SrSnZr2O6 (R3) / DFT-PBEsol (remark: doubtful) / CBM effective mass 1.87 m0
KRbCd₂Ir₂Cl₁₂ (C2, no. 5), +2% uniaxial deformation along [100] / DFT-PBEsol (remark: doubtful) / CBM effective mass 4.97 m0
Ga₄AlPN₆ (R3, no. 146), same cell size and shape as Ga₄AlBN₆ / DFT-HSE06 / CBM effective mass 0.78 m0
In₅AlP₅As (P3m1, no. 156), same cell size and shape as Ga₅AlP₅As / DFT-r2SCAN / CBM effective mass 0.37 m0
Na2PbSiSe4 (I-42m) / WC (remark: doubtful) / CBM effective mass 0.55 m0
Ag₂BaNb₂O₇ (I4/mmm, no. 139) / DFT-PBEsol / CBM effective mass 0.48 m0
C8H6S2 (P21/c), -0.75% uniaxial strain along [001] / HSE06+D3 / CBM effective mass 2.60 m0
Sc2Ge2S7 (C2/m) / LAK / CBM effective mass 0.33 m0
MgZrTe₂ (P6₃/mmc, no. 194) / DFT-r2SCAN / CBM effective mass 0.64 m0
palmierite-type strontium orthovanadate, +0.75% uniaxial deformation along [11̄00] / DFT-r2SCAN (remark: doubtful) / CBM effective mass 2.20 m0
K₂MgCl₂Br₂ (I4/mmm, no. 139) / DFT-r2SCAN / CBM effective mass 0.38 m0
hexagonal zinc telluride (P6₃mc, no. 186), +2% uniaxial deformation along [112̄0] / AM05 / CBM effective mass 0.09 m0 [experiment: unstrained ZnTe (F-43m): electron mass 0.124 m_e (conduction band edge)]
MgCdS₂ (P3m1, no. 156), -1% isotropic strain within the (101̄0) plane / DFT-PBEsol / CBM effective mass 0.19 m0
1T-platinum(IV) sulfide / TASK / CBM effective mass 0.35 m0
corundum-type indium sesquioxide, shear strain of +0.75% between the [0001] and [11̄00] directions / DFT-HSE06 (remark: doubtful: the differences between the cells may be largely numerical noise or rounding) / CBM effective mass 0.21 m0 [experiment: unstrained In2O3 (Ia-3): electron mass 0.3 m_e (density-of-states)]
carbon disulphide (Pbcn, no. 60) / HSE06+D3 (remark: doubtful) / CBM effective mass 1.52 m0
C₉H₈ClNO₃ (P1̄, no. 2), external pressure of 3 GPa / r2SCAN+D3(BJ) / CBM effective mass 2.26 m0
InAl₅P₆ (C222, no. 21), -1.5% isotropic strain within the (001) plane / DFT-r2SCAN / CBM effective mass 0.34 m0
Lu₂C₂N₄O (C2/c, no. 15) / DFT-r2SCAN (remark: doubtful) / CBM effective mass 1.05 m0
Cd₃Zn₂Se₃TeS (Cm, no. 8) / BEEF-vdW / CBM effective mass 0.08 m0
rhombohedral BiAlO₃, -2.4% uniaxial deformation along [112̄0] / DFT-r2SCAN / CBM effective mass 0.36 m0
KAg₃CdC₆N₆ (P312, no. 149) / HLE16 / CBM effective mass 1.31 m0
ZnN₆ (C2, no. 5), +0.8% isotropic strain within the (010) plane / DFT-HSE06 (remark: doubtful) / CBM effective mass 1.49 m0
Cu₂CdGeSe₂Te₂ (C2, no. 5) / mBJ / CBM effective mass 0.11 m0
LuAgS₂ (I4₁md, no. 109), external pressure of 3 GPa / DFT-PBEsol / CBM effective mass 0.25 m0
Ge₂SeTe (Cm, no. 8) / rev-vdW-DF2 / CBM effective mass 0.23 m0
Rb₂TlBr₃ (Immm, no. 71) / DFT-r2SCAN (remark: doubtful) / CBM effective mass 0.66 m0
InGaSSe (Pmn2₁, no. 31), -1% isotropic strain within the (001) plane / DFT-r2SCAN / CBM effective mass 0.37 m0
C₂₈H₃₀O₂S₂ (P1̄, no. 2), external pressure of 2 GPa / rVV10 / CBM effective mass 1.34 m0
K₂AuCuTe₂ (C2/m, no. 12) / DFT (LDA) (remark: doubtful) / CBM effective mass 0.26 m0
C₁₆H₄F₁₀N₄ (P1̄, no. 2), external pressure of 4 GPa / r2SCAN+rVV10 / CBM effective mass 2.10 m0
silver perrhenate (I4₁cd, no. 110) / r2SCAN+D3(BJ) (remark: doubtful) / CBM effective mass 4.19 m0